{"compound": "neutral Zr–O bond hydrolysis in Zr(OH)3–OZr(OH)3 (ZrO2 cluster model) in water", "system": "pure-water hydrolysis, 4 explicit water molecules added", "method": "PBE0-D3(BJ)/SMD//B3LYP-D4", "remark": "this method missed its lab check; the metal has fewer neighbors than in many solids, so may react far more easily than its film; the metal may hold too few waters; ωB97M-V's barriers on metals are below measured ones; forms with a further bridge, which can be much lower, were left out", "effective activation Gibbs energy at 25 °C (maximum rise above the lowest preceding minimum, reactants included) [kJ/mol]": 44.9, "log10 of the pseudo-first-order Eyring rate constant per bond in s⁻¹ at 25 °C in pure water": 4.9}
{"compound": "reaction of [SiH2(OH)(BH3)]⁻ with HOCl in water to give [SiH2(OH)(OBH3)]⁻ and HCl", "system": "undissociated solutes at 1 mol L⁻¹ in pure water, no explicit solvent molecules", "method": "PBE0-D3(BJ)/SMD//B3LYP-D4", "remark": "checked against only a few measurements; continuum solvation is poor at so high a charge", "Δ_rG(25 °C) [kJ/mol]": -374.0}
{"compound": "clean bixbyite In2O3(111) surface", "system": "F atom (bonded to 2 In of the surface; F-surface In 2.20 to 2.24 Å; one of 2 alike) of reacted NF3 (split into NO (with O from the slab, on O) and 3 × F (on In)), θ = 0.56 nm⁻²", "method": "r²SCAN+rVV10", "remark": "other products may be lower", "z coordinate relative to the highest non-hydrogen atom of the slab without adsorbate [angstrom]": 0.4}
{"compound": "CuGaP2S6 (monolayer, CuInP2S6-type)", "system": "uniform polarization switching, lattice not relaxed along the path", "method": "PBEsol in Quantum ESPRESSO on VASP's geometries", "remark": "not checked against measurements", "switching energy barrier [meV per 10-atom cell]": 198.46}
{"compound": "amorphous phase of In-Ga-Zn-O with 2:3:1 cation stoichiometry", "system": "Ga atom (neighbours O at 1.82, 1.83, 1.84 and 1.88 Å; nearest metal Ga at 3.04 Å; 2.37 Å from the defect) at interstitial H (charge +1; as a hydroxyl; nearest metals Ga at 2.4 Å, In at 2.5 Å, Ga at 2.5 Å, Ga at 2.8 Å and Ga at 3.0 Å)", "method": "LAK on r²SCAN geometries", "remark": "such values missed their lab check; a learned potential made the glass; includes a lasting rearrangement of the glass", "NQCC C_Q for Ga-71 [MHz]": 12.8, "asymmetry parameter of the nuclear quadrupole interaction": 0.47}
{"compound": "clean GaP(001)-(2×4), heterodimer-terminated", "system": "reaction Sb(CH3)3(g) → Sb(CH3)2* + CH3* (dissociative adsorption; Sb(CH3)2 goes to the P atom and CH3 to the Ga atom) at the two atoms of one dimer (bare Ga and bare P), slab area 2.36 nm² per cell", "method": "r²SCAN+rVV10", "remark": "its k-points omit Γ, so the gap may be too wide", "slab HOMO energy vs. vacuum before reaction [eV]": -4.89, "lowest unoccupied energy level of the starting slab with respect to vacuum [eV]": -3.41}
{"compound": "SrO-terminated (001) surface of tetragonal SrTiO3, bare before adsorbing 7.4 HCl per nm²", "system": "1.21 nm^2 surface supercell", "method": "r²SCAN+rVV10", "remark": "a rebuilt layer, which a real surface needn't reach", "E_VBM − E_vac for the upper half of the slab [eV]": -6.60, "LUMO level of the upper half of the slab relative to vacuum [eV]": -4.13}
{"compound": "NF3 on Ge(100)(2×1) with a single OH and a single H on each dimer, the OH groups aligned on one side of the row", "system": "not dissociated, surface concentration 0.78E14 cm-2", "method": "r²SCAN+rVV10", "remark": "at best metastable, as a reacted form is lower in r2SCAN+rVV10", "total Bader charge summed over the adsorbate atoms, net of nuclear charge [e]": -0.03, "adsorption-induced change in vacuum level, ΔE_vac [eV]": -0.01}
{"compound": "α-quartz silica", "space_group": "P3_221", "system": "O vacancy adjacent to C at the O position, net magnetization 0 μB (q = +2), 1 μB (q = +1)", "method": "DD-r²SCAN", "remark": "an unsure charge correction", "(2+/1+) charge transition level above the VBM [eV]": 2.55, "(2+/1+) charge transition level below the CBM [eV]": 8.03}
{"compound": "gaseous Fe(allyl)2", "system": "name: bis(allyl)iron", "method": "binary-encounter-Bethe (BEB) theory on G0W0 levels//ωB97X-D3(BJ)", "remark": "not checked against measurements", "total electron impact ionisation cross-section at 8 eV [Å²]": 0.0879, "total electron impact ionisation cross-section at 10 eV [Å²]": 0.891, "total electron impact ionisation cross-section at 12 eV [Å²]": 2.00, "total electron impact ionisation cross-section at 15 eV [Å²]": 4.34, "total electron impact ionisation cross-section at 20 eV [Å²]": 8.76, "total electron impact ionisation cross-section at 30 eV [Å²]": 15.1}
{"compound": "a-Si:H with 10 at.% H (H12Si108 model)", "system": "reaction Si-Si + HCl → Si-Cl + H-Si of one molecule with one Si-Si bond, d(Si–Si) = 2.29 Å for a single typical bond, attacked Si: 1 H, 3 Si, leaving Si: 4 Si at 103/113/123° to the bond", "method": "r²SCAN+rVV10", "remark": "a learned potential made the glass; the attacked bond doesn't fully break", "theoretical zone-centre energy gap of the cell at the reaction's saddle point [eV]": 1.13, "theoretical product-state energy gap of the cell at the Gamma point [eV]": 1.05}
{"compound": "fragmentation CH3NH(a) → CH3(a) + NH(a) on (210)-oriented HfSi with silicon termination (axis convention b < c < a)", "method": "rev-vdW-DF2", "breaking C-N bond distance at the TS [angstrom]": 1.96, "absolute value of the transition-state imaginary frequency, frozen slab [cm-1]": 655, "Bader charge on the adsorbate in the transition state (net) [e]": -1.07, "ZPE correction to the forward barrier [eV]": -0.15}
{"compound": "Ti-doped 3C-SiC (F-43m) with 6.25% of the C sites substituted (3.0×10²¹ cm⁻³)", "system": "neutral dopants in a periodic supercell, lattice constants fixed at the undoped r2SCAN values, 3m site symmetry, without SOC", "method": "r²SCAN", "remark": "not checked against measurements", "number of itinerant carriers in the host bands per dopant": 0.00}
{"compound": "β-silicon nitride", "system": "interstitial H adjacent to Al at the Si position, net magnetization 1 μB (q = -1), 0 μB (q = -2)", "method": "HISS", "remark": "one charge is never the lowest (negative U); it has rearranged away from the named sites; the pair isn't bound at some charges", "mass-weighted atomic displacement between the relaxed -1 and -2 charge states [amu^½ Å]": 2.89, "max. atomic displacement, -1/-2 [angstrom]": 0.80}
{"compound": "amorphous In-Zn mixed oxide with a molar In-to-Zn ratio of 1:2", "system": "O atom (bonded to 3 In and 1 Zn; 3.25 Å from the defect) at interstitial H (charge +1; as a hydroxyl; nearest metals Zn at 2.4 Å, Zn at 2.4 Å, Zn at 2.5 Å, Zn at 2.6 Å and In at 2.8 Å)", "method": "HSE06 on r²SCAN geometries", "remark": "such values missed their lab check; a learned potential made the glass", "¹⁷O NMR quadrupolar coupling parameter C_Q [MHz]": -2.31}
{"compound": "trinickel silicide", "space_group": "Pm-3m", "system": "interstitial Cu", "method": "RPBE on r²SCAN geometries", "remark": "not checked against measurements; it pushes an atom of Ni off its site", "dissolution energy of Cu, referenced to bulk Cu [eV]": 3.52}